* amorphous form of InGaZnO₄, Ga atom (neighbours O at 1.89, 1.90, 1.98 and 2.08 Å; H at 1.69 Å; nearest metal Ga at 3.09 Å; 1.69 Å from the defect) at an O vacancy holding two H (charge +2; as one H on metal and a hydroxyl; the missing O was bonded to 1 In and 2 Ga; nearest metals Ga at 1.9 Å, Ga at 2.1 Å, In at 2.3 Å, Zn at 2.9 Å and Zn at 3.1 Å): r2SCAN (remark: not checked against measurements; a learned potential made the glass; includes a lasting rearrangement of the glass; without the cell's charged background, about 0.2 eV higher per unit of positive charge; with the core hole its sign may differ) initial-state ΔBE(Ga 1s) vs. the Ga mean in the defect-free film 0.53 eV, Ga 1s binding energy shift without final-state effects, relative to the same atom in the absence of the defect 0.30 eV
* NMe3 adsorbed on Co(0001), with a full layer of H in fcc hollows, coverage 1.19 per nm², reacted: C3H10N (with H from the surface, unbound): r2SCAN+rVV10 (remark: not checked against measurements; other products may be lower) reactive adsorption energy relative to the gas-phase molecule (negative = exothermic) -0.66 eV
* α-GaN, Hg_Ga, net spin 2 μB at charge +1 and 1 μB at charge 0: DD-r2SCAN (remark: such barriers missed their lab check, and real ones can be far lower) Marcus barrier height for hole trapping at the defect with charge 0 0.00 eV
* nitrogen at the coincidence-lattice interface between the (111) face of Cu and the (0001) face of Ru, one solute atom per 0.72 nm², matched at 13:12 surface cells, rotated by 16.1°, Ru strained by -2.7% and -2.7%: PBEsol (remark: the same calculation in r2SCAN missed its lab check; an idealized interface, with no sites tried inside the Ru; the conductor would break within itself first) Rice-Wang strengthening energy per solute atom (positive = strengthening, negative = embrittling), solute remaining on the Ru surface -1.26 eV
* decomposition of adsorbed CH₂N to adsorbed HCN and adsorbed H on the silicon-terminated (101̄1) face of hexagonal MoSi₂: harmonic transition-state theory on optB88-vdW//rev-vdW-DF2 (remark: the same calculation in rev-vdW-DF2 missed its lab check on barriers) log10 of the forward rate constant in s⁻¹ at 200 °C 5.4, log10 of the forward rate constant in s⁻¹ at 300 °C 6.7, log10 of the forward rate constant in s⁻¹ at 400 °C 7.7, lg(k_rev/s⁻¹) at 300 °C, site-normalised, unit coverages 4.4
* isolated Rh adatom on Mo(110), unreacted with the surface: RPBE (remark: the same calculation in r2SCAN+rVV10 missed its lab check) −E_ads, relative to the free atom (positive for stable adsorption) 5.45 eV
* interstitial O near the interface of amorphous Al2O3 on bixbyite In2O3(001), 1.9 Å into the amorphous Al2O3 from interface 2, bonded to 2 Al + 1 In at charge +2, bonded to 4 Al at charge -2, Fermi level at the VBM of bixbyite In2O3, against O2 molecules: HISS (remark: one site in one model; the defect moves or rebonds away from this site; its depth differs with its charge; a lower state of another sort isn't counted; not checked against measurements) ΔHf (q = +2) -1.21 eV
* a-SiO₂ with an OH site density of 4.1 sites/nm², reaction O-H* + MoO2Cl2 → O-MoO2Cl* + HCl at a full inhibitor layer of (3-aminopropyl)triethoxysilane (bound by APTES + H* → SiC7H18NO2* + C2H6O; 1.4 per nm²), 1.45 nm² cell: r2SCAN+rVV10 (remark: an unconfirmed saddle; one patch of a glass that a learned potential made; the slab has a lower form) H–Cl distance of the forming or breaking bond in the activated complex 1.70 Å, Mo–O distance of the forming or breaking bond in the activated complex 2.02 Å, TS O–H distance (reacting, shortest of 3) 1.00 Å, longest reacting O–H distance at the TS (of 3) 1.77 Å, Mo–Cl distance of the forming or breaking bond in the activated complex 2.72 Å
* a single Cl adatom on Ti(0001): PBEsol (remark: the same calculation in r2SCAN+rVV10 missed its lab check on barriers; the program warned about an electronic state) hopping barrier along the easiest diffusion direction 0.116 eV
* organosilicate glass (SiCOH) with CH3/Si = 1 (Si₂₂C₂₂O₃₃H₆₆ model), reaction Si-CH3 + HF → Si-F + CH4 of one molecule with one Si-CH3 bond, at one 1.84 Å bond picked as typical, with the attacked Si bonded to 3 O and 1 C, and the leaving C to 3 H and 1 Si at angles of 110°, 111° and 112° to the bond, before the molecule comes: r2SCAN+rVV10 (remark: the glass is a bond-switching model) q_Bader(attacked Si) 3.16 e, Bader charge on the leaving C atom -0.74 e
* bare tungsten(110), MoO2Cl2 adsorbed on a full inhibitor layer of pyridine (bound by pyridine → C5H4N* + ½ H2; 4.7 per nm²), less one molecule per cell,, 1.48 nm² cell: transition-state theory on rev-vdW-DF2//r2SCAN+rVV10 (remark: not checked against measurements; it binds more strongly between the inhibitors; the adsorbed precursor has a lower state, perhaps behind a barrier; the inhibitors move aside, over an unknown barrier; with estimated vibrations) Arrhenius desorption activation energy of the intact molecule at 400 °C 2.14 eV, log10 of the rate constant for non-dissociative desorption in s⁻¹ at 250 °C -2.7, log10 of the rate constant for non-dissociative desorption in s⁻¹ at 400 °C 1.9, log10 of the rate constant for non-dissociative desorption in s⁻¹ at 550 °C 4.9
* clean InP(110), reaction SiH4(g) → SiH3* + H* (dissociative adsorption; SiH3 goes to the P atom and H to the In atom) at two bonded surface atoms (bare In and bare P), 1.47 nm² cell: HSE06-D3(BJ)//r2SCAN+rVV10 (remark: r2SCAN+rVV10 missed its lab check on barriers) energy barrier relative to the adsorbed reactants 1.20 eV, saddle-point energy relative to the reactant asymptote 0.75 eV, reverse barrier 1.64 eV, overall kinetic barrier (largest E_later − E_earlier over all pairs of states) 1.20 eV
* L12 Pt3In (Pm-3m), r2SCAN structure: r2SCAN+SOC + Boltzmann transport with a constant mean free path (remark: the same calculation in r2SCAN missed its lab check) apparent carrier concentration from the magnitude of the mean Hall coefficient at 295 K 2.08 ×10²² cm⁻³, Hall mobility per nanometre of carrier mean free path (T = 295 K) 2.47 cm²/Vs
* the reaction Al(N(CH3)2)2(acac)* → Al(N(CH3)2)2* + acac* on Al-terminated RuAl(100), acac: acetylacetonate: RPBE//rev-vdW-DF2 (remark: this method puts whole depositions too far uphill) surface reaction energy ΔE, each adsorbate in its own cell 0.70 eV
* gas-phase ion-pair formation e⁻ + AsH(NMe2) → AsH⁻ + NMe2⁺ + e⁻: r2SCAN-D4//ωB97X-D3(BJ) (remark: not checked against measurements; a ground state's spin is unsure; the ion is taken intact, though it has a lower isomer) thermochemical reaction threshold ΔE(0 K) 9.78 eV
* interstitial Ru in a-SiCN:H with 39 at.% H, charge +2, Fermi level at mid-gap, mean over cells' lowest sites: HSE06 on r2SCAN geometries (remark: not checked against measurements; the glass is a bond-switching model; the glass settled further in some cells) solution energy with a gas-phase Ru atom as reference -1.43 eV